First-principles data

Q: What does DFT-HSE06 give for O₃Te in No. 155 (carriers: electrons)?
A: The minimum vertical separation between the two lowest conduction bands near the CBM (HSE06, up to 5 eV) is 0.81 eV.

Q: What does DFT-HSE06 give for GeN₄SnZn₂ in No. 31?
A: The minimum vertical separation between the two lowest conduction bands near the CBM (HSE06, up to 5 eV) is 2.21 eV.

Task: estimate the DFT-HSE06 result for BiIn₄O₁₆Sb₃ in No. 2 (carriers: electrons).
Answer: minimum vertical separation between the two lowest conduction bands near the CBM (HSE06, up to 5 eV) 2.82 eV

Q: What does DFT-HSE06 give for In3GaN4 in I-42m?
A: The minimum vertical separation between the two lowest conduction bands near the CBM (HSE06, up to 5 eV) is 2.98 eV.

Task: estimate the DFT-HSE06 result for Ga₃O₆Tl in No. 33 (carriers: electrons).
Answer: minimum vertical separation between the two lowest conduction bands near the CBM (HSE06, up to 5 eV) 1.95 eV